When the reaction HfHCpCl2* → HfCpCl2* + H* on Hf/N-terminated HfN(100) is calculated with rev-vdW-DF2, the Hf-H separation at the saddle point for the dissociating bond is 3.35 Å, the magnitude of the TS imaginary frequency with the slab atoms held fixed is 222 cm⁻¹, the total net Bader charge of the adsorbed species in the TS geometry is -0.96 e and the ΔZPE‡ (forward) is -0.09 eV.